compound; system; functional; remark; reaction energy (electronic) [eV]; reaction Gibbs energy at 200 °C with all gaseous species at partial pressures of 1 bar [eV]; reaction Gibbs energy at 300 °C with all gaseous species at partial pressures of 1 bar [eV]; reaction Gibbs energy at 400 °C with all gaseous species at partial pressures of 1 bar [eV]
reaction Mo(PhEt)2(g) + 11 CH3OH(g) → Mo(s) + 11 CO(g) + 16 CH4(g); PhEt: ethylbenzene; RPBE//rev-vdW-DF2; this method missed its lab check, putting depositions too far uphill; -3.07; -14.80; -16.90; -18.98